We ran PET-OMat-S (machine-learned potential) on Hf3NbO8 in P-4m2 (-0.75% biaxial strain in the (001) plane) and found that its mean atomic volume is 11 Å3/atom.
When Al2Ga3InAs2Sb4 in P1, triclinic (+1% uniaxial strain parallel to [010]) is calculated with HSE, the calculated lowest direct bandgap is 0.956 eV, the strain-induced change in total energy is 0.881 meV/atom and the applied uniaxial stress (σ > 0 for tension) is 0.911 GPa.
When TlRbLi2Te2 in P4mm (on the lattice of CsRbLi2Te2) is calculated with ωB97X, the calculated band gap is 6.0 eV.
When CaPdAgSn2 in I-4m2 is calculated with r²SCAN, the E_f is -0.5 eV/atom.